Simulation summary

| formula | space group | theory | remark | result |
|---|---|---|---|---|
| NaVN2 | Fd-3m | LDA | - | energy of formation -0.71 eV per atom |
| CrMoN₂ | P4/mmm, no. 123 | HSE06 | doubtful: the run may have ended in a false, metastable or unconverged electronic or spin state | net moment 0.27 μB per atom |
| Ba2I3Br | P-3m1 | HSE06 | doubtful: two programs disagree under PBEsol | mean electron mass 0.37 electron masses |
| Mo₂Ru₇Co | P3m1, no. 156 | HSE06 | - | net moment 0.20 μB per atom |